With PET-OMat-S (machine-learned potential), we obtain for Li4Ge4As3P (R3m) (remark: doubtful: the cell and its end members may not have kept one structure) an energy of mixing from LiGeP and LiGeAs in the R3m structure of 2.911 meV/atom.